First-principles data

compound; system; method; remark; result
adsorbate-free Ta(110); "surface Ta atom (bonded to H and 10 Ta, and to N of the adsorbate; 0.1 Å above the adsorbate-free surface's top heavy atom) beside reacted SiMe2(NMe2)2 (split into C4H12NSi (on Ta), C2H5N (on Ta) and H (on Ta)), at a coverage of 0.81/nm²"; RPBE ΔSCF on r2SCAN+rVV10 geometries; "its lab check passed, but had no case like this; other products may be lower"; "Ta 4f7/2 core-level binding energy (CLBE, Fermi-level reference, aligned to one measured peak) 22.18 eV; Ta 4f7/2 binding energy shift relative to the substrate peak 0.62 eV"
TaN(100) (cubic, clean, distorted); "surface Ta atom (bonded to 5 N, and to O of the adsorbate; 0.4 Å below the adsorbate-free surface's top heavy atom; one of 2 alike) beside intact adsorbed O3, at a coverage of 0.65/nm²"; PBEsol ΔSCF on r2SCAN+rVV10 geometries; "its lab check passed, but had no case like this; the thin slab distorts; the surface is metastable, as it has a lower form; the slab is probably too thin, so it may be 0.4 eV off; its calibration, in a metal, may not carry over; at best metastable, as a reacted form is lower"; Ta 4f7/2 core-level binding energy (CLBE, Fermi-level reference, aligned to one measured peak) 23.77 eV